Computed values

According to DD-r2SCAN, Ni on the Zr site in monoclinic zirconia (No. 14) (net spin 2 μB at charge +2 and 1 μB at charge +1, in a metastable form at charge +2) (remark: the same atoms are lower as another defect; the host also self-traps holes; such values missed their lab check) has a vertical photoionization energy for hole emission from charge state +2 of 2.00 eV. At the DD-r2SCAN level, the C–Sn complex (C_O–Sn_Hf) in monoclinic hafnium oxide (No. 14) (on the O site with 3 Hf neighbours at a mean 2.08 Å, net spin 1 μB at charge +1 and 2 μB at charge 0) (remark: one charge is never the lowest (negative U); the spin is unsure; such values missed their lab check) shows a Franck-Condon photoionization energy for electron release from charge 0 of 5.60 eV. At the r2SCAN level, Sb on the Hf site in HZO (No. 7) (net spin 1 μB at charge -4 and 0 μB at charge -5) (remark: one charge is never the lowest (negative U); the same atoms are lower as another defect; an unsure charge correction; such energies were too low in their lab check) shows a Franck-Condon photoionization energy for electron release from charge -5 of 1.53 eV. At the HSE06 level, the S–C complex (S_C–C_i) in 4H-silicon carbide (on the hexagonal site of C, net spin 0 μB at charge 0 and 1 μB at charge -1) (remark: it has rearranged away from the named sites; such energies were too low in their lab check) shows a Franck-Condon photoionization energy for electron release from charge -1 of 0.60 eV and a photon energy of vertical emission on hole capture at charge -1, if radiative of 2.54 eV. At the HSE06 level, Ta on Al's site in α-Al2O3 (R-3c) (net spin 1 μB at charge -3 and 0 μB at charge -4, in a metastable form at charge -4) (remark: one charge is never the lowest (negative U); such energies were too low in their lab check) shows a Franck-Condon photoionization energy for electron release from charge -4 of 1.25 eV and a photon energy of vertical emission on hole capture at charge -4, if radiative of 6.87 eV. At the HSE06 level, N on O's site next to Sn on In's site in InGaZnO4 (P2/m) (with its cations ordered, on the In site with 6 O neighbours at a mean 2.19 Å and the O site with 1 Ga + 3 In neighbours at a mean 2.15 Å, net spin 1 μB at charge +3 and 2 μB at charge +2, in a metastable form at charge +2) (remark: it has rearranged away from the named sites; one charge is never the lowest (negative U); the pair isn't bound at some charges; such energies were too low in their lab check) shows a Franck-Condon photoionization energy for electron release from charge +2 of 1.65 eV and a photon energy of vertical emission on hole capture at charge +2, if radiative of 1.37 eV.